1. AlIn2Sb3 (No. 119): r2SCAN+rVV10 with HSE06 band edges p-type pinning energy E_pin(p) − E_VBM -0.70 eV, n-type doping limit below the CBM -0.30 eV
2. Sc5Cu5O13 (No. 1), Cu_Sc–Sc_Cu double antisite, charge: 0: DFT (r2SCAN) E_f (close antisite pair) 1.54 eV
3. Mn3NiCu2O8 (No. 166): DFT (r2SCAN) atomic volume 10.0 Å³/atom
4. rock-salt magnesium selenide(100) surface (No. 225), top layer MgSe, then MgSe: DFT (r2SCAN) mean tensile surface stress (τ_11 + τ_22)/2 1.4 N/m
5. V2La3N6(103) surface (No. 139), top layer La, then 2 N: DFT (r2SCAN) mean tensile surface stress (τ_11 + τ_22)/2 3.2 N/m
6. iron orthogermanate (Fe2GeO4) (No. 88), (110) slab, top layer Fe2O4, then Ge, from the bulk band edges: r2SCAN+U EA 3.55 eV
7. barium tetragermanate-type BaSi4O9 (No. 150), native Si interstitial: r2SCAN with HSE06 band edges (4+/3+) defect level above the top of the valence band 3.84 eV, (4+/3+) defect level below the bottom of the conduction band 2.61 eV, (3+/2+) defect level above the top of the valence band 3.94 eV, (3+/2+) defect level below the bottom of the conduction band 2.51 eV, (2+/0) defect level above the top of the valence band 4.36 eV, (2+/0) defect level below the bottom of the conduction band 2.09 eV
8. HoAsO4 (I41/amd), As vacancy, in the growth that favours it most: r2SCAN with HSE06 band edges charge-state -4 formation energy (E_F at the VB maximum) 22.83 eV, charge-state -5 formation energy (E_F at the VB maximum) 27.51 eV
9. Ga4Ti5(10-11) surface (No. 193), top layer Ti, then Ga and Ti: DFT (r2SCAN) electron work function 4.05 eV
10. rutile titania, Ti-vacancy-assisted migration of Ti-site La, q = -5: RPA+ on HSE06's orbitals (remark: The guest and the vacancy have formal charges of one sign, so they may repel, and be kept together only by the definition; this method missed its lab check) 3D migration barrier 2.26 eV
11. MoSc3O6(11-23) surface (No. 148), top layer half a layer of O, then half a layer of Mo, half a layer of O and O, from the bulk band edges: r2SCAN+U ionisation energy 5.10 eV
12. lanthanum orthoantimonate (LaSbO4) (No. 14), W-on-Sb substitution: hybrid DFT (HSE06) (+/0) defect level above the top of the valence band 3.73 eV, (+/0) defect level below the bottom of the conduction band 1.23 eV, (0/-) defect level above the top of the valence band 4.27 eV, (0/-) defect level below the bottom of the conduction band 0.69 eV